Within DFT (PBEsol), the (110) surface of IrRh2Pt (P4/mmm) (7.6 Å film) is found to have a surface energy of 2.87 J/m². TaWMo3 (Cm) was studied in EAM (force field), where its bulk modulus equals 266 GPa. The (10-10) surface of FeCo₅ (P-62m) (film thickness 7.4 Å) was studied in EAM (force field), where its surface energy equals 2.21 J/m². Within BEEF-vdW, the (11-20) surface of LaPt₄CuGa₂ (R-3m) (film thickness 8.5 Å) is found to have a work function of 4.60 eV. Cu₄Pd₃In₃Sn₂ (Cm) was studied in DFT (PBEsol), where its density of states within about 0.4 eV of the Fermi level equals 0.390 states/eV per atom. The (11-20) surface of CdZn₂S₂Te (P3m1) (film thickness 4.1 Å) was studied in HISS, where its electron affinity equals 3.04 eV. Within DFT (PBEsol), a neutral N vacancy (site 3 of 3) in TaW4N5 (P-6m2) (40-atom cell) is found to have a density of states within about 0.4 eV of the Fermi level of 0.401 states/eV per atom. Within optB88-vdW, a neutral Cu-on-Sb antisite (4-fold site) in LaCuPdSb2 (P4/nmm) (40-atom cell) is found to have a density of states within about 0.4 eV of the Fermi level of 0.404 states/eV per atom. Within DFT (PBEsol), the (0001) surface of RhZn₂Ga (P6₃/mmc) (film thickness 15.8 Å) is found to have a work function of 4.25 eV. The (010) surface of Al₂Si₂O₇ (P2₁/c) (film thickness 14.0 Å) was studied in HSE06 hybrid DFT, where its ionization potential equals 9.05 eV. The (0001) surface of Ta₄Mo (R-3m) (film thickness 9.4 Å) was studied in r2SCAN meta-GGA, where its surface energy equals 3.45 J/m². Na₃Cu₃P₂Se₇S (P1) was studied in DFT (PBEsol), where its hole mass (harmonic mean over directions) equals 0.744 m_e and its energy of mixing from Na3Cu3P2S8 and Na3Cu3P2Se8 in the P1 structure equals -0.427 meV/atom.